According to r2SCAN, Ag4 Ni5 O10 (No. 156) has a magnetization M of 0.21 μ_B/atom. According to r2SCAN, Fe1 Ga1 Li2 O4 (No. 121) has a magnetization M of 0.00 μ_B/atom. According to PBE, Ba2 Br6 Mg1 (No. 225) has a magnetization M of 0.00 μ_B/atom. At the r²SCAN+U level, Fe1 Ge1 O5 Sr2 (No. 9) shows a magnetization M of 0.00 μ_B/atom.